hybrid DFT (HSE06) predicts that neutral O_i in NbTi5C6 [No. 164] (48 atoms/cell) has a near-Fermi-level density of states (DOS, window half-width ≈ 0.4 eV) of 0.154 states/eV per atom.
hybrid DFT (HSE06) predicts that In3Bi3Se3S5 [No. 1] has a near-Fermi-level density of states (DOS, window half-width ≈ 0.4 eV) of 0.205 states/eV per atom.
DFT (r2SCAN) predicts that Sr3Pt7Zn2 [C2/m] has a near-Fermi-level density of states (DOS, window half-width ≈ 0.4 eV) of 0.429 states/eV per atom.
DFT (r2SCAN) predicts that AuAgCuIn [No. 156] has a near-Fermi-level density of states (DOS, window half-width ≈ 0.4 eV) of 0.264 states/eV per atom.
hybrid DFT (HSE06) gives Mg5RhAg [No. 123] a near-Fermi-level density of states (DOS, window half-width ≈ 0.4 eV) of 0.340 states/eV per atom.
DFT-PBEsol predicts that neutral W_Cr in CrV2WN4 [No. 187] (32 atoms/cell) has a near-Fermi-level density of states (DOS, window half-width ≈ 0.4 eV) of 0.470 states/eV per atom.
DFT (r2SCAN) gives Nb3V8Ru [No. 160] a near-Fermi-level density of states (DOS, window half-width ≈ 0.4 eV) of 0.801 states/eV per atom.
SOGGA11 predicts that Ag5Au3O8 [P-1] has a near-Fermi-level density of states (DOS, window half-width ≈ 0.4 eV) of 0.312 states/eV per atom.
DFT (r2SCAN) predicts that Ti2Ni2CuAl5 [No. 127] has a near-Fermi-level density of states (DOS, window half-width ≈ 0.4 eV) of 0.431 states/eV per atom.
DFT (r2SCAN) gives Nb2Te3 [No. 12] a near-Fermi-level density of states (DOS, window half-width ≈ 0.4 eV) of 0.535 states/eV per atom.
DFT (r2SCAN) gives Pd4Ni5 [No. 139] a near-Fermi-level density of states (DOS, window half-width ≈ 0.4 eV) of 1.078 states/eV per atom, a spin polarisation near the Fermi level of -74.68 % and a largest single-site spin moment (m_max) of 0.956 Bohr magnetons.
DFT (r2SCAN) gives Sb_Sn in antiperovskite Co3SnC (1 in every 7 substituted) a near-Fermi-level density of states (DOS, window half-width ≈ 0.4 eV) of 0.510 states/eV per atom, a spin polarisation near the Fermi level of -30.68 %, a total magnetization of the cell of 20.05 Bohr magnetons and a largest single-site spin moment (m_max) of 0.995 Bohr magnetons.